Calculated properties

Pb<sub>3</sub>Zn<sub>3</sub>Te<sub>5</sub>Se in Cm / rVV10 / hole mass (harmonic mean over directions) 0.280 m_e / shear modulus (Hill average) 10.58 GPa / Young's modulus (Hill average) 27.65 GPa / highest zone-centre vibration of the computed cell 218.9 cm⁻¹ / energy of mixing from PbZnSe2 and PbZnTe2 in the R3m structure -1.700 meV/atom / Poisson's ratio (Hill average) 0.307